Computed values

| crystal | space group | case | functional | result |
|---|---|---|---|---|
| BaZnAsF | P4/nmm, #129 | -1.6% [100] uniaxial strain | DFT-PBEsol | strain energy 1.612 meV/atom; σ_uniaxial (tensile > 0) -1.585 GPa |
| ZnSbBiS | P4/nmm, #129 | under 3 GPa | CHGNet 0.3.0 (machine-learned potential) | mean atomic volume 24 Å³ per atom |